First-principles data

Calculations on an asymmetric Σ3 (771)/(113) [1-10] tilt boundary in diamond-cubic silicon with r2SCAN (remark: from thin grains and few k-points, so it can be tenths of an eV off; the two grains' band edges are offset, which narrows the gap) yield an energy of the highest occupied state relative to the bulk valence-band top of 0.10 eV and a lowest unoccupied level with respect to the bulk conduction band bottom of -0.04 eV.

Calculations on the Σ7 (321)[-111] symmetric tilt grain boundary in diamond-cubic C with r2SCAN (remark: from thin grains and few k-points, so it can be tenths of an eV off; the cell has a built-in field) yield an energy of the highest occupied state relative to the bulk valence-band top of -0.13 eV and a lowest unoccupied level with respect to the bulk conduction band bottom of -0.46 eV.

Calculations on the (110) twin boundary in β-Ga2O3 with r2SCAN (remark: from thin grains and few k-points, so it can be tenths of an eV off; a lower structure may exist) yield an energy of the highest occupied state relative to the bulk valence-band top of 0.16 eV and a lowest unoccupied level with respect to the bulk conduction band bottom of -0.03 eV.

Calculations on the Σ19 (116)[1-10] symmetric tilt grain boundary in rock-salt MgO with PBEsol (remark: from thin grains and few k-points, so it can be tenths of an eV off) yield an energy of the highest occupied state relative to the bulk valence-band top of 0.72 eV and a lowest unoccupied level with respect to the bulk conduction band bottom of -1.30 eV.